SnSi3C2Ge2 [Cm], +1% uniaxial strain along [001] | DFT-PBEsol | d_max from C to its first coordination shell: 2.226 Å | average strain perpendicular to the loading direction: -0.279 %